Computed values

When InP (cubic, F-43m) is measured, the bulk modulus is 71 GPa. At the HSE06 level, wurtzite InP shows a bulk modulus K of 67 GPa.